Formula; Case; Functional; Remark; ¹⁷O quadrupolar coupling constant C_Q [MHz]
low-density a-InGaZnO4 (ρ = 5.53 g/cm³); "O atom (bonded to 3 In and 1 Ga; 2.93 Å from the defect) at interstitial H (charge +1; as a hydroxyl; nearest metals Ga at 2.3 Å, Ga at 2.3 Å, Zn at 2.5 Å, In at 2.9 Å and In at 3.0 Å)"; LAK on r²SCAN geometries; "such values missed their lab check; a learned potential made the glass; includes a lasting rearrangement of the glass"; 2.78